Calculated properties

silver perrhenate (AgReO$_{4}$) (No. 88), gap: HSE06, wavelength: 1550, thickness: 500 by r2SCAN with spin-orbit coupling, by independent particles and with the shift to HSE06's gap, at long wavelengths => zero-frequency IPA refractive index n(0) including spin–orbit interaction 2.17, static birefringence Δn (IPA, with SOC) 0.034
Tl$_{2}$Hg$_{3}$Se$_{4}$ (No. 15), gap: HSE06, wavelength: 589, thickness: 500 by PBE with spin-orbit coupling, by independent particles and with the shift to HSE06's gap, at long wavelengths => zero-frequency IPA refractive index n(0) including spin–orbit interaction 3.25, static birefringence Δn (IPA, with SOC) 0.245